Computed values

Ge vacancy near the SiO2/relaxed Si0.25Ge0.75(001) interface, 9.0 Å deep in Si0.25Ge0.75 from interface 2, site coordinated by 3 Ge and 1 Si by r2SCAN meta-GGA (remark: one site in one model; a nearby site is lower; a lower state of another sort isn't counted; not converged with the cell's size; the same calculation in HSE06 missed its lab check) => ε(-1/-2) − E_VBM, Si0.25Ge0.75 0.18 eV